DFT results

crystal  symmetry  case  method  remark  result
a-Si₃N₄ with 4.3 NH₂/nm² and 4.3 NH/nm²  -  reaction [C7H5O2]* + MoO2Cl2 → Cl* + [C7H5O2]MoO2Cl at a full inhibitor layer of benzoic acid (bound by PhCOOH + NH2* → C7H5O2* + NH3; 4.3 per nm²), less one molecule per cell,, in-plane cell area 1.16 nm²  HSE06-D3(BJ)//r2SCAN+rVV10  not checked against measurements; from a constrained structure, not a true saddle; its edge-sharing tetrahedra may be unusually reactive; one patch of a glass that a learned potential made; the slab has a lower form; the true top may be higher  transition-state energy (relative to the separated reactants) 0.69 eV; activation barrier (from the adsorbed state) 1.45 eV
fluorine incorporated in place of oxygen in an amorphous oxide of In, Ga and Zn in the atomic ratio 1:1:4  -  O site originally coordinated by three Zn at 1.87, 1.92 and 1.93 Å and one In at 2.24 Å  hybrid DFT (HSE06)  a learned potential made the glass; not checked against measurements; one site in one model  reaction energy of filling the O vacancy (negative if favourable) (from ½F2, charge 0 when empty and +1 when filled, Fermi level at the conduction band minimum) -3.66 eV; reaction energy of filling the O vacancy (negative if favourable) (from ½F2, charge +2 when empty and +1 when filled, Fermi level at the conduction band minimum) -4.63 eV
adsorbate-free monoclinic HfO₂(001) surface  -  ordered monolayer of the carboxylic acid C9H18O2 (R-COOH → RCOO* + H*, R = octyl, H* on a surface anion), Γ = 3.79 molecules nm⁻², 1/cell  rev-vdW-DF2  this kind of calculation missed its lab check; includes a rearrangement of the surface  monolayer thickness (from the uncoated surface's top atom to the molecules', not counting H) 8.4 Å
LuPtP  No. 187  crystal structure from r2SCAN  r2SCAN + Boltzmann transport with a constant mean free path  not checked against measurements; the lattice has imaginary phonons at 295 K in one or more functionals  transverse orbital magnetoresistance Δρ/ρ (averaged over three axes, with field times mean free path at 100 T nm) 0.21 %; transverse orbital magnetoresistance Δρ/ρ (averaged over three axes, with field times mean free path at 1000 T nm) 11 %; longitudinal orbital magnetoresistance Δρ/ρ (averaged over three axes, with field times mean free path at 100 T nm) 0.032 %; longitudinal orbital magnetoresistance Δρ/ρ (averaged over three axes, with field times mean free path at 1000 T nm) 2.0 %
gas-phase dipolar dissociation e⁻ + Ti(NH₂) → Ti⁺ + NH₂⁻ + e⁻  -  -  CCSD(T)//ωB97X-D3(BJ)  not checked against measurements  thermochemical threshold energy at 0 K 9.62 eV
aqueous [Co(HPO4)(H2O)5]  -  octahedral, quartet, ligand bound by 1 phosphoryl O, protonated at phosphoryl O; ligand, in any protonation state: phosphate  B3LYP-D4/C-PCM with no outer waters  a structure keeps a stray imaginary mode  bond length from Co to the ligand's phosphoryl O 2.037 Å; shortest bond length from Co to water 2.131 Å; longest bond length from Co to water 2.159 Å
Pca2_1 HfO₂:(Al,Si) with 12.5% Al and 6.25% Si on the cation sublattice and 3.12% charge-compensating V_O on the O sublattice  -  zero external stress, one Hf₂₆Al₄Si₂O₆₂ SQS supercell, one domain, index 1 for the long axis and 3 for the polar axis, pointing along P relative to fluorite  r2SCAN+rVV10  -  clamped-ion piezoelectric constant e33 0.42 C/m²; internal-strain part of the piezoelectric constant e33 -2.10 C/m²; clamped-ion elastic constant C33 448 GPa
polar orthorhombic (Pca21) Hf₀.₅Zr₀.₅O₂ with Ca on 3.12% of the cation sites and compensating vacancies on 1.56% of the O sites  -  epitaxially strained to the (111) plane of the polar phase at +3% biaxial strain, in its own lowest-energy orientation, single Zr₁₆Hf₁₅CaO₆₃ SQS  r2SCAN+rVV10  -  mean Bader charge of Ca 1.59 e; mean Bader charge of Hf 2.73 e; mean Bader charge of Zr 2.69 e; mean Bader charge of O -1.36 e
gas-phase ion-pair dissociation e⁻ + CrCl₄ → CrCl₃⁺ + Cl⁻ + e⁻  -  -  CCSD(T)//ωB97X-D3(BJ)  not checked against measurements; some of this molecule's thresholds have a large triples correction  thermochemical threshold energy at 0 K 9.10 eV
non-crystalline SiBCN with 8 atom % H (represented by Si₂₈B₂₄N₅₄C₈H₁₀)  -  one triplet O2 molecule  r2SCAN+rVV10  not checked against measurements; the glass is a bond-switching model; the search can miss sites where the gas takes an electron or reacts; in some cells counted from a lower form of the glass, or another electronic state may be lower, or a lower site may be missing  solution energy at the lowest site (from the free gas, negative if bound, median over 5 cells) -0.36 eV; solution energy at the lowest site with zero-point energy (from the free gas, negative if bound, median over 5 cells) -0.34 eV
clean Si0.75Ge0.25(001)-2×1  -  gain peak (mostly the symmetric Ge-H stretch of GeH3 bonded to Si) in the infrared difference spectrum (after less before, reacting groups only, field normal to the surface, 20 cm-1 line width) of the step GeH4(g) → GeH3* + H* (at the two atoms of one dimer (bare Si and bare Si)), 2.4 nm² cell  r2SCAN+rVV10  not checked against measurements; this method's intensities are noisy on Si and Ge, and weak ones by twofold or more; the product may have lower forms  infrared intensity gained (per cell, as that of one line of the same height) 6.7 km/mol
zinc-blende GaAs  F-43m  Li on Ga's site, in its lowest form at each charge  hybrid DFT (HSE06)  -  isotropic principal value of the elastic dipole (positive if it expands the crystal) (charge -2, Fermi level at the valence band top) -0.1 eV
gas-phase dissociation AsMe2(NHMe)⁺ → AsMe(NHMe)⁺ + CH3  -  -  ωB97M-V//ωB97X-D3(BJ)  not checked against measurements  dissociation energy at 0 K 1.57 eV
gas-phase ion-pair dissociation e⁻ + PO₂Br → PO₂⁺ + Br⁻ + e⁻  -  -  CCSD(T)//ωB97X-D3(BJ)  not checked against measurements  thermochemical threshold energy at 0 K 10.21 eV
α-cristobalite SiO₂(101) slab with single (Q3) silanols at a coverage of 4.9 nm⁻²  -  C atom (in C9H24HfN3O3; bonded to 2 H, N and C; one of 2 alike) of the adsorbed product of the step O-Hf(NEtMe)3* + O3 → O-Hf(NEtMe)2(NMeCHMe-OOOH)* (earlier: Hf(NEtMe)4 binds at O-H and loses NEtMe as HNEtMe), surface concentration Γ = 0.61 nm⁻²  r2SCAN+rVV10  the product may have lower forms  bond length C-H 1.10 Å; bond length C-N 1.45 Å; bond length C-C 1.52 Å; height above the adsorbate-free surface's top heavy atom 2.5 Å
the gas-phase abstraction PtCl2(CO)2 + SiCl3 → PtCl(CO)2 + SiCl4  -  -  ωB97M-V//ωB97X-D3(BJ)  -  Eckart tunneling factor at the highest transition state (100 °C) 1; Eckart tunneling factor at the highest transition state (200 °C) 1; Eckart tunneling factor at the highest transition state (300 °C) 1; Eckart tunneling factor at the highest transition state (400 °C) 1
Si (elemental silicon)  -  substitutional Mn atom (Mn_Si), most stable geometry for each charge state  DFT (r2SCAN)  -  relaxation volume (charge +1, Fermi level at the valence band top) 3.0 Å³; relaxation volume (charge +1, Fermi level at the conduction band bottom) 0.2 Å³; slope of the formation energy with tensile biaxial strain in the (001) plane (charge +1, Fermi level at the valence band top) -23 meV/%; slope of the formation energy with tensile strain under uniaxial stress along [110] (charge +1, Fermi level at the valence band top) -11 meV/%
adsorbed CH₂ on bare W(110)  -  molecular adsorption, coverage 0.88 nm⁻²  rev-vdW-DF2  -  shortest bond from adsorbate C to surface W 2.21 Å
amorphous In-Ga oxide (In:Ga = 3:1)  -  O atom (bonded to 1 In and 2 Ga; 3.98 Å from the defect) at an O vacancy (charge +2; the missing O was bonded to 4 In and 1 Ga; nearest metals Ga at 2.2 Å, In at 2.2 Å, In at 2.4 Å, In at 2.5 Å and In at 2.6 Å)  LAK on r2SCAN geometries  such values missed their lab check; a learned potential made the glass; includes a lasting rearrangement of the glass  quadrupole coupling C_Q of ¹⁷O 5.66 MHz
amorphous In2O3  -  In atom (bonded to 5 O at 2.03 to 2.29 Å), defect-free, quenched sample 2  DFT (r2SCAN)  such values missed their lab check, which had only other elements; a learned potential made the glass  quadrupole coupling C_Q of ¹¹⁵In 268 MHz; field-gradient asymmetry η 0.47
two-step thermal ALD recipe for Rh on Rh(111) (Rh(EtCp)(chd) → O₃)  -  doses: 10 Pa for 2 s then 100 Pa for 10 s, with 5 s purges, chd: 1,3-cyclohexadiene  a mean-field microkinetic model on r2SCAN+rVV10//rev-vdW-DF2 (worse than guessing on published processes)  this model missed its lab check; the model has no sink for the precursor's carbon, so any that stays limits growth; the slab's lower magnetic state isn't used  lowest temperature of the ALD window (scanned from 50 to 400 °C) 200 °C
substitutional F on the O site in amorphous Ga-Zn-O (Ga:Zn = 1:5)  -  O site with original O–Zn bond lengths of 1.90, 1.95, 1.99 and 2.06 Å, EF at the CBM, referenced to ½F₂ and ½O₂  DD-PBE0  a learned potential made the glass; not checked against measurements; one site in one model  formation energy (charge +1) 0.16 eV
neutral Lu atom interacting with a neutral Ir atom in vacuum  -  unrestricted formalism, lowest electronic state obtained  scalar-relativistic r2SCAN  spin-contaminated, so the true ground state's may differ  net number of unpaired spins (1.3 Å apart) 0.00; net number of unpaired spins (1.4 Å apart) 0.00
gaseous Co(PF3)2⁻  -  singlet, anion of: bis(trifluorophosphine)cobalt  ωB97X-D3(BJ)  a ground state's spin is unsure  zero-point energy 0.536 eV